Computed values

compound, symmetry, system, theory, formation energy E_f [eV]
Nb-Co-Cu compound NbCo4Cu, F-43m, "neutral point defect Co_Cu, 24-atom cell, μ_i = μ_i(pure element)", PBEsol, 0.11